{"compound": "bare Al(111)", "system": "ordered monolayer of the thiol C11H24S (R-SH → RS* + ½ H2, R = undecyl), 3.63 molecules per nm², 1 per cell", "method": "rev-vdW-DF2", "remark": "this kind of calculation missed its lab check; such tilts were far too large", "polar angle of the tail axis measured from the substrate normal [°]": 49}
{"compound": "clean Ru(0001)", "system": "ordered monolayer of the carboxylic acid C7H5F9O2 (R-COOH → RCOO* + ½ H2, R = 1H,1H,2H,2H-perfluorohexyl), 2.65 molecules per nm², 1 per cell", "method": "rev-vdW-DF2", "remark": "this kind of calculation missed its lab check; such tilts were far too large", "polar angle of the tail axis measured from the substrate normal [°]": 57}